Calculated properties

HSE06 run on monoclinic hafnium dioxide (P21/c), S–Si defect pair (S_O–Si_Hf), charge +1, spin 1/2, on the O site with 4 Hf at a mean 2.20 Å, about C1 symmetry, nucleus: Hf with 6 O at 1.99 to 2.22 Å and 1 S at 2.57 Å, 2.57 Å from the atom with the most spin (remark: this charge is never the stable one; the isotropic part lacks core polarization) finished: Hf-177 isotropic HFCC = 4.28 MHz, ¹⁷⁷Hf anisotropic hyperfine parameter b (A∥ = a + 2b) = 4.24 MHz